Mo in Im-3m, ordered alloy with Rh on 1 of 16 Mo sites, neutral Mo15Rh cell of symmetry Pm-3m, in tension along [100], other stresses relaxed by RPBE -> true tensile stress at 1% strain 3.12 GPa, true tensile stress at 2.5% strain 7.41 GPa, true tensile stress at 5% strain 13.5 GPa, true tensile stress at 7.5% strain 18.0 GPa, true tensile stress at 10% strain 20.8 GPa, true tensile stress at 11.2% strain 21.3 GPa